rhombohedral MgSnSb₂ in R3m; r²SCAN+rVV10; formation energy from the elements: -0.14 eV per atom
BaZn4O5 in I4/mcm; r²SCAN; theoretical density: 5.18 g/cm^3; energy relative to competing phases: 163 meV per atom; crystal binding energy relative to isolated atoms: 3.94 eV per atom